{"formula": "FeNbS4", "sg": "P-6m2", "case": "spins ferromagnetic", "xc": "DFT (PBE)", "mean density of states in a window of roughly ±0.2 eV centred on EF [states/eV per atom]": 0.644, "spin polarisation in the vicinity of the Fermi level [%]": -13.85, "largest local spin magnetic moment μ_spin [Bohr magnetons]": 1.597}
{"formula": "Sn2Si3CGe4", "sg": "R3m", "case": "+3% biaxial strain in the (0001) plane", "xc": "DFT (PBE)", "mean density of states in a window of roughly ±0.2 eV centred on EF [states/eV per atom]": 0.087, "strain energy [meV per atom]": 18.41, "mean in-plane stress σ∥ (positive = tensile) [GPa]": 4.238}
{"formula": "Ti3Hf2C2N3", "sg": "Imm2", "case": "-1% biaxial strain in the (001) plane", "xc": "DFT (PBE)", "mean density of states in a window of roughly ±0.2 eV centred on EF [states/eV per atom]": 0.350, "strain energy [meV per atom]": 4.070, "mean in-plane stress σ∥ (positive = tensile) [GPa]": -5.784}
{"formula": "D023 HfAl3", "sg": "I4/mmm", "case": "+3% biaxial strain in the (110) plane", "xc": "LDA (VWN)", "mean density of states in a window of roughly ±0.2 eV centred on EF [states/eV per atom]": 0.280}
{"formula": "SnCdTe2", "sg": "P-6m2", "case": "on the lattice of SnZnTe2", "xc": "rev-vdW-DF2", "mean density of states in a window of roughly ±0.2 eV centred on EF [states/eV per atom]": 0.458}
{"formula": "CuAl2", "sg": "Cmcm", "xc": "LAK", "mean density of states in a window of roughly ±0.2 eV centred on EF [states/eV per atom]": 0.332}
{"formula": "CdGeNBi", "sg": "P3m1", "xc": "RPBE", "mean density of states in a window of roughly ±0.2 eV centred on EF [states/eV per atom]": 0.151, "mean magnitude of the group velocity on the Fermi surface [10⁵ m/s]": 3.195}
{"formula": "Y2Ti2O3S3", "sg": "P-4m2", "case": "at 2.5 GPa", "xc": "DFT-LDA", "mean density of states in a window of roughly ±0.2 eV centred on EF [states/eV per atom]": 0.631, "largest local spin magnetic moment μ_spin [Bohr magnetons]": 0.000}